DFT results

ilmenite-type zinc metatitanate, electrons in the conduction band
functional: PBEsol on HSE06 bands
remark: At their thermal speed the carriers would travel less than 0.5 nm between collisions, so transport in bands, which the calculation assumes, doesn't hold
transport effective mass along the a axis at room temperature: 2.6 mₑ
inertial (conductivity) effective mass parallel to c at room temperature: 6.5 mₑ

cassiterite (tin dioxide), electrons in the conduction band
functional: PBEsol on HSE06 bands
transport effective mass along the a axis at room temperature: 0.25 mₑ
inertial (conductivity) effective mass parallel to c at room temperature: 0.21 mₑ

ScRhF6 [R-3, No. 148], hole transport
functional: PBEsol on HSE06 bands+SOC
remark: At their thermal speed the carriers would travel less than 0.5 nm between collisions, so transport in bands, which the calculation assumes, doesn't hold
transport effective mass along the a axis at room temperature: 42 mₑ
inertial (conductivity) effective mass parallel to c at room temperature: 11 mₑ

chalcopyrite CuBSe2 [I-42d, No. 122], electrons in the conduction band
functional: PBEsol on HSE06 bands+SOC
transport effective mass along the a axis at room temperature: 0.35 mₑ
inertial (conductivity) effective mass parallel to c at room temperature: 0.63 mₑ

wurtzite cadmium selenide [P63mc, No. 186], hole transport
functional: PBEsol on HSE06 bands+SOC
transport effective mass along the a axis at room temperature: 0.89 mₑ
inertial (conductivity) effective mass parallel to c at room temperature: 1.1 mₑ

2H-tin disulfide, electrons in the conduction band
functional: PBEsol on HSE06 bands
remark: The power factor isn't converged with the carriers' mesh of wavevectors
transport effective mass along the a axis at room temperature: 0.36 mₑ
inertial (conductivity) effective mass parallel to c at room temperature: 1.0 mₑ

chalcopyrite zinc germanium phosphide, electrons in the conduction band
functional: PBEsol on HSE06 bands+SOC
remark: The power factor isn't converged with the carriers' mesh of wavevectors
transport effective mass along the a axis at room temperature: 0.46 mₑ
inertial (conductivity) effective mass parallel to c at room temperature: 0.30 mₑ

orthorhombic germanium monosulfide, electrons in the conduction band
functional: PBEsol on HSE06 bands+SOC
transport effective mass along the a axis at room temperature: 0.45 mₑ
b-axis conductivity mass at room temperature: 0.58 mₑ
inertial (conductivity) effective mass parallel to c at room temperature: 0.40 mₑ

β-indium monoselenide [P63/mmc, No. 194], hole transport
functional: PBEsol on HSE06 bands+SOC
transport effective mass along the a axis at room temperature: 1.5 mₑ
inertial (conductivity) effective mass parallel to c at room temperature: 0.15 mₑ

zircon (ZrSiO4), hole transport
functional: PBEsol on HSE06 bands
remark: Along at least one direction, the mobility isn't converged
transport effective mass along the a axis at room temperature: 1.8 mₑ
inertial (conductivity) effective mass parallel to c at room temperature: 6.3 mₑ

tetragonal barium peroxide, hole transport
functional: PBEsol on HSE06 bands+SOC
remark: At their thermal speed the carriers would travel less than 0.5 nm between collisions, so transport in bands, which the calculation assumes, doesn't hold
transport effective mass along the a axis at room temperature: 6.2 mₑ
inertial (conductivity) effective mass parallel to c at room temperature: 1.4 mₑ

h-boron nitride [P63/mmc, No. 194], electrons in the conduction band
functional: PBEsol on HSE06 bands
remark: The power factor isn't converged with the carriers' mesh of wavevectors
transport effective mass along the a axis at room temperature: 0.45 mₑ
inertial (conductivity) effective mass parallel to c at room temperature: 2.6 mₑ